Calculated properties

- CaSi2CN2 [Cmc21, #36]: DFT-r2SCAN V/N 11.4 Å^3/atom